Calculated properties

(101̄0) Pt₃Si₂Sr surface (P6₃/mmc), 10.9 Å film by DFT-r2SCAN → γ_surf 1.53 J m⁻²
(101̄1) Ag₃Pt₂ surface (R3̄m), 9.6 Å film by EAM (force field) → γ_surf 1.55 J m⁻²
(1 0 0) AgAl surface (P4/mmm), 12.8 Å film by r2SCAN+SOC (remark: doubtful: it includes the strain energy of another functional's geometry) → γ_surf 0.99 J m⁻²
Hg4ZnSe2Te3 (R3m), (11-20) surface, 6.6 Å film by DFT-r2SCAN → γ_surf 0.15 J m⁻²
(1 1 1) BCo₆Ta₂ surface (Fm3̄m), 16.9 Å film by SOGGA (remark: doubtful: it includes the strain energy of another functional's geometry) → γ_surf 3.06 J m⁻²
(1 0 0) Cs₂HgSnTe₄ surface (I4̄2m), 4.5 Å film by HISS (remark: doubtful: it includes the strain energy of another functional's geometry) → γ_surf 0.17 J m⁻²
(0001) Pt₃U surface (P6₃/mmc), 9.9 Å film by DFT-PBEsol → γ_surf 1.50 J m⁻²
Au3In3Sn (R-3), (10-11) surface, 13.1 Å film by DFT-PBEsol → γ_surf 0.54 J m⁻²
(0 0 1) CuNi surface (I4₁/amd), 8.7 Å film by DFT-PBEsol → γ_surf 2.32 J m⁻²
CaMnIrGe2 (I-4m2), (100) surface, 4.0 Å film by HISS (remark: doubtful: it includes the strain energy of another functional's geometry) → γ_surf 1.07 J m⁻²
(0 0 1) Au₄Cu₄Ge surface (I4/mmm), 3.8 Å film by DFT-PBEsol → γ_surf 1.31 J m⁻²
(1 0 0) AuPd₄Sn surface (C2/m), 4.2 Å film by DFT-r2SCAN → γ_surf 1.54 J m⁻²
cobaltite (cobalt sulfarsenide), (0 1 0) surface, 16.5 Å film by DFT-r2SCAN → γ_surf 1.40 J m⁻²
Rb2VCl3F (Immm), (100) surface, 8.4 Å film by DFT-HSE06 (remark: not the ground state) → γ_surf 0.28 J m⁻²
CeIr2Sn2 (P4/nmm), (100) surface, 4.4 Å film by DFT-PBEsol → γ_surf 0.95 J m⁻²
(1 1 0) ordered Ta₀.₆₂₅Nb₀.₃₇₅ surface (P4/mmm), 11.6 Å film by DFT-HSE06 (remark: doubtful: it includes the strain energy of another functional's geometry) → γ_surf 2.47 J m⁻²
(1 1 0) C₅Ta₂VW₂ surface (I4/mmm), 8.7 Å film by DFT-r2SCAN → γ_surf 1.36 J m⁻²
NiGe4 (P4/nbm), (101) surface, 5.7 Å film by SevenNet-0 (machine-learned potential) → γ_surf 0.40 J m⁻²
(1 0 1) Ag₂AuMg₃ surface (P4/mmm), 9.3 Å film by DFT-r2SCAN → γ_surf 1.12 J m⁻²
(0 1 0) BrCaI₂K surface (P2₁/m), 6.9 Å film by HSE03 (remark: doubtful: it includes the strain energy of another functional's geometry) → γ_surf 0.20 J m⁻²
YLuO3 (R3c), (11-20) surface, 11.4 Å film by WC (remark: doubtful: it includes the strain energy of another functional's geometry) → γ_surf 1.45 J m⁻²
TaMo6 (R-3m), (0001) surface, 19.1 Å film by vdW-DF2 (remark: doubtful: it includes the strain energy of another functional's geometry) → γ_surf 2.64 J m⁻²
(1 0 0) AlBP₂ surface (Pmn2₁), 15.5 Å film by DFT (LDA) (remark: doubtful: it includes the strain energy of another functional's geometry) → γ_surf 0.64 J m⁻²
(112̄0) ordered MnAs₀.₅Sb₀.₅ surface (P6̄m2), 3.7 Å film by DFT-HSE06 (remark: doubtful: it includes the strain energy of another functional's geometry) → γ_surf 0.53 J m⁻²
Fe8Al3 (R-3m), (10-11) surface, 3.4 Å film by PBEsol+SOC → γ_surf 2.64 J m⁻²
(112̄0) Ga₄PdRh₂Y surface (R3̄m), 10.5 Å film by DFT-PBEsol → γ_surf 1.45 J m⁻²
(0 0 1) tetragonal cerium niobate surface, 11.2 Å film by DFT-PBEsol → γ_surf 0.77 J m⁻²
(1 0 0) C₂Hf₂N₃Nb₃ surface (C2/m), 18.4 Å film by DFT-PBEsol → γ_surf 3.84 J m⁻²
(0 1 0) As₂Ni₃Sb₂ surface (P2₁/c), 15.9 Å film by DFT-HSE06 (remark: doubtful: it includes the strain energy of another functional's geometry) → γ_surf 0.81 J m⁻²
(1 0 0) Ba₂H₂Te surface (I4/mmm), 13.0 Å film by PET-OMAD-S (machine-learned potential) → γ_surf 0.69 J m⁻²
(1 0 0) Co₂InNb₂ surface (P4/mbm), 3.5 Å film by r2SCAN+SOC → γ_surf 2.07 J m⁻²
NaAlF4 (Cmcm), (110) surface, 7.1 Å film by vdW-DF-cx (remark: doubtful: it includes the strain energy of another functional's geometry) → γ_surf 0.74 J m⁻²